DFT results

Y4Ge3Si (space group Pmm2) by r2SCAN meta-GGA → mean Y Bader volume 16.9 Å³, mean Ge Bader volume 28.1 Å³, mean Si Bader volume 27.6 Å³
monoclinic La3AsPO (space group P2_1/m) by r²SCAN+rVV10 → mean La Bader volume 25.4 Å³, mean As Bader volume 39.1 Å³, mean P Bader volume 33.7 Å³, mean O Bader volume 13.8 Å³
cubic YScPdPt (space group F-43m) by r2SCAN meta-GGA → mean Y Bader volume 14.1 Å³, mean Sc Bader volume 11.2 Å³, mean Pd Bader volume 24.3 Å³, mean Pt Bader volume 28.6 Å³
Li3Gd(BO3)2 (space group P21/c) by r2SCAN meta-GGA → mean Li Bader volume 3.0 Å³, mean Gd Bader volume 14.1 Å³, mean B Bader volume 1.6 Å³, mean O Bader volume 16.5 Å³
RbK3Tl4Cl8 (space group R-3m) by r²SCAN+rVV10 → mean Rb Bader volume 27.2 Å³, mean K Bader volume 21.4 Å³, mean Tl Bader volume 32.8 Å³, mean Cl Bader volume 36.0 Å³
EuSc2O4 (space group Fd-3m) by r2SCAN meta-GGA → mean Eu Bader volume 20.2 Å³, mean Sc Bader volume 8.7 Å³, mean O Bader volume 15.0 Å³
monoclinic AlTa2Te4 (space group P2_1/c) by r²SCAN+rVV10 → mean Al Bader volume 10.5 Å³, mean Ta Bader volume 16.2 Å³, mean Te Bader volume 35.5 Å³
hexagonal Ni5CuSi3 (space group P6_3/mcm) by r2SCAN meta-GGA → mean Ni Bader volume 10.9 Å³, mean Cu Bader volume 10.1 Å³, mean Si Bader volume 10.8 Å³
orthorhombic HfZr2NiIr2Ga3 (space group Amm2) by r2SCAN meta-GGA → mean Hf Bader volume 13.1 Å³, mean Zr Bader volume 13.1 Å³, mean Ni Bader volume 15.2 Å³, mean Ir Bader volume 23.4 Å³, mean Ga Bader volume 15.7 Å³
Sc4Co3Au (space group P4/mmm) by r2SCAN meta-GGA → mean Sc Bader volume 10.9 Å³, mean Co Bader volume 20.9 Å³, mean Au Bader volume 26.1 Å³
tetragonal scandium disilicide (ScSi2) (space group I4_1/amd) by r2SCAN meta-GGA → mean Sc Bader volume 10.6 Å³, mean Si Bader volume 20.0 Å³
hexagonal BaCo2Al9 (space group P6/mmm) by r2SCAN meta-GGA → mean Ba Bader volume 27.0 Å³, mean Co Bader volume 34.5 Å³, mean Al Bader volume 12.9 Å³
LaGaO2S (space group P4mm) by r2SCAN meta-GGA → mean La Bader volume 18.8 Å³, mean Ga Bader volume 9.3 Å³, mean O Bader volume 13.8 Å³, mean S Bader volume 28.7 Å³
C14H13N3O2S (space group P-1) by r²SCAN+rVV10 → mean C Bader volume 9.1 Å³, mean H Bader volume 6.3 Å³, mean O Bader volume 16.7 Å³, mean N Bader volume 13.1 Å³, mean S Bader volume 24.7 Å³
CoIn(BO3)2 (space group R-3) by r²SCAN+U → mean Co Bader volume 7.2 Å³, mean In Bader volume 11.2 Å³, mean B Bader volume 1.4 Å³, mean O Bader volume 11.6 Å³
monoclinic In5Sn6 (space group C2/m) by r2SCAN meta-GGA → mean In Bader volume 25.7 Å³, mean Sn Bader volume 29.8 Å³